compound & space group & theory & average interband ε₂ between 800 and 2500 nm \\
\hline
Ca3Rh2Ge4 & C2/m & r²SCAN & 26 \\
Sc-Rh-Zn compound ScRh2Zn & P4/mmm, No. 123 & r²SCAN & 23 \\
Pd8AlSn2 & Immm & r²SCAN & 34 \\
PtAg5 & Cm & r²SCAN & 21 \\
LaIr4Ge2 (lanthanum iridium germanide) & P42/mnm, No. 136 & r²SCAN & 24 \\
Cu-Al compound Cu4Al3 & R-3, No. 148 & r²SCAN & 20 \\
SrAu4Sb (strontium gold antimonide) & F-43m, No. 216 & r²SCAN & 22 \\
Ag2ZnInS4 (silver zinc indium sulfide) & I-4, No. 82 & r²SCAN & 4.7 \\